tetragonal Mn₇CuC₂ (P4/mmm, no. 123) by DFT (r2SCAN) (remark: doubtful: it includes the strain energy of another functional's geometry) -> ΔH_f 0.31 eV atom⁻¹
tetragonal WZrYbO₆ (P4mm, no. 99) by DFT (PBEsol) -> ΔH_f -2.87 eV atom⁻¹
rhombohedral NiBa₂B₆O₁₂ (R3̄, no. 148) by PBE+U -> ΔH_f -2.88 eV atom⁻¹
cubic AlCuAgNi (F4̄3m, no. 216) by DFT (PBEsol) -> ΔH_f -0.15 eV atom⁻¹